First-principles data

[AM05] Ge2BiSbTe4Se (space group Cm) (remark: doubtful: it includes the strain energy of another functional's geometry): excess enthalpy over a mechanical mixture of Cm Ge2BiSbTe5 and Cm Ge2BiSbSe5 = -0.306 meV per atom
[DFT-r2SCAN] Ge2BiSbTeSe4 (space group #8) (remark: doubtful: it includes the strain energy of another functional's geometry): excess enthalpy over a mechanical mixture of Cm Ge2BiSbTe5 and Cm Ge2BiSbSe5 = 0.010 meV per atom